DFT results

At the r2SCAN level, a (110) slab of TaCuSi (#129) shows an E_vac − EF of 4.5 eV. According to PBEsol, a (01-18) slab of TiWRe2 (#166) has an E_vac − EF of 4.9 eV. According to PBEsol, a (211) slab of ReBe3 (#221) has an E_vac − EF of 4.9 eV. According to r2SCAN, the (110) surface of LiAuSb (F-43m) has an E_vac − EF of 4.5 eV. At the r2SCAN level, a (201) slab of MoReSi2 (#4) shows an E_vac − EF of 4.5 eV. According to r2SCAN, a (10-10) slab of ordered Hf0.5Zr0.5N (#194) has an E_vac − EF of 3.1 eV. At the r2SCAN level, a (01-18) slab of La4PtCTe2 (#166) shows an E_vac − EF of 3.1 eV. At the PBEsol level, a (010) slab of Na4Pd2O (#15) shows an E_vac − EF of 2.3 eV. At the r2SCAN level, a (110) slab of ordered Sr0.5Ca0.5NiH3 (#225) (non-spin-polarized) shows an E_vac − EF of 3.2 eV. According to r2SCAN, a (150) slab of LaPtSi2 (#63) has an E_vac − EF of 3.8 eV. According to PBEsol, a (110) slab of Y2ZnAs4 (#115) has an E_vac − EF of 4.3 eV. At the r²SCAN+rVV10 level, a (10-11) slab of KIn2Sb2 (#166) shows an E_vac − EF of 3.9 eV. At the PBEsol level, a (0001) slab of Zr3N2 (#166) shows an E_vac − EF of 4.5 eV. At the r2SCAN level, a (10-10) slab of CoNi2Be3 (#164) (non-spin-polarized) shows an E_vac − EF of 4.8 eV.